{"compound": "Ir4 Ru5", "space_group": "I4/mmm, tetragonal", "system": "(1 0 0) slab, film 8.0 angstroms in thickness", "method": "PET-MAD-S 1.6 (machine-learned potential)", "surface energy [J/m²]": 3.08}
{"compound": "Nb1 Ni2", "space_group": "Cmcm, orthorhombic", "system": "(1 1 0) slab, film 7.7 angstroms in thickness", "method": "HSEsol", "remark": "doubtful: it includes the strain energy of another functional's geometry", "surface energy [J/m²]": 2.54}
{"compound": "SrV2O6 (strontium metavanadate)", "space_group": "C2/m, monoclinic", "system": "(1 1 0) slab, film 10.0 angstroms in thickness", "method": "SevenNet-l3i5 (machine-learned potential)", "surface energy [J/m²]": 0.41}
{"compound": "HfZr2NbN4", "space_group": "P4/mmm", "system": "(110) surface, 4.5 Å film", "method": "HSE03", "remark": "doubtful: it includes the strain energy of another functional's geometry", "surface energy [J/m²]": 1.48}
{"compound": "C1 Ge1 Ti3", "space_group": "Cmcm, orthorhombic", "system": "(1 1 0) slab, film 6.0 angstroms in thickness", "method": "HSEsol", "remark": "doubtful: it includes the strain energy of another functional's geometry", "surface energy [J/m²]": 2.79}
{"compound": "C4 Hf1 Nb5", "space_group": "C2/m, monoclinic", "system": "(1 0 0) slab, film 6.6 angstroms in thickness", "method": "SevenNet-0 (machine-learned potential)", "surface energy [J/m²]": 2.00}
{"compound": "Mo1 Ni2 Ru2", "space_group": "I4mm, tetragonal", "system": "(1 1 0) slab, film 3.7 angstroms in thickness", "method": "DFT-r2SCAN", "surface energy [J/m²]": 2.64}
{"compound": "Co1 Ir1 Sc1 Sn1", "space_group": "F-43m, cubic", "system": "(1 1 0) slab, film 6.7 angstroms in thickness", "method": "r2SCAN+rVV10", "remark": "doubtful: it includes the strain energy of another functional's geometry", "surface energy [J/m²]": 1.89}
{"compound": "MgSc2Hf", "space_group": "R-3m", "system": "(10-10) surface, 9.2 Å film", "method": "DFT-PBEsol", "surface energy [J/m²]": 1.39}
{"compound": "Br1 Ca2 H3", "space_group": "P-3m1, trigonal", "system": "(10-10) slab, film 10.0 angstroms in thickness", "method": "DFT-r2SCAN", "surface energy [J/m²]": 0.94}
{"compound": "Au1 Cu8 Ni2", "space_group": "C2/m, monoclinic", "system": "(0 0 1) slab, film 16.5 angstroms in thickness", "method": "vdW-DF3-opt1", "remark": "doubtful: it includes the strain energy of another functional's geometry", "surface energy [J/m²]": 2.35}
{"compound": "Cu1 Ga2 Hf2", "space_group": "P4/mbm, tetragonal", "system": "(1 0 0) slab, film 9.5 angstroms in thickness", "method": "DFT (LDA)", "remark": "doubtful: it includes the strain energy of another functional's geometry", "surface energy [J/m²]": 2.30}
{"compound": "Sc4PtIn3", "space_group": "P4/mmm", "system": "(110) surface, 4.6 Å film", "method": "BEEF-vdW", "remark": "doubtful: it includes the strain energy of another functional's geometry", "surface energy [J/m²]": 0.99}
{"compound": "Cu1 Ir3 Zn4", "space_group": "I4/mmm, tetragonal", "system": "(1 0 0) slab, film 8.4 angstroms in thickness", "method": "r2SCAN+SOC", "remark": "doubtful: it includes the strain energy of another functional's geometry", "surface energy [J/m²]": 1.73}
{"compound": "VRh5", "space_group": "Cmmm", "system": "(010) surface, 5.6 Å film", "method": "DFT-HSE06", "remark": "doubtful: it includes the strain energy of another functional's geometry", "surface energy [J/m²]": 2.28}
{"compound": "Ba1 Cu1 Sn1", "space_group": "P4/nmm, tetragonal", "system": "(1 0 0) slab, film 4.7 angstroms in thickness", "method": "DFT (LDA)", "remark": "doubtful: it includes the strain energy of another functional's geometry", "surface energy [J/m²]": 0.86}